Crystal & Space group & System & Theory & Remark & Result \\
\hline
Mg$_2$CaLa$_3$ & No. 123 & - & DFT-r2SCAN & doubtful & Drude plasma energy (along c) 0.755 eV \\
ordered NbAs$_{0.5}$P$_{0.5}$ & No. 160 & at the lattice parameters of Hf$_2$AsP & DFT-r2SCAN & doubtful & Drude plasma energy (along c) 5.691 eV; resistivity times mean free path, ρλ (along c) 7.212 10⁻¹⁶ Ω m² \\
BaSrCu2Ga2 & P-3m1 & - & DFT-PBEsol & doubtful & Drude plasma energy (along c) 3.494 eV \\
AgPt$_3$ & No. 139 & - & DFT-r2SCAN & doubtful & Drude plasma energy (along c) 4.752 eV \\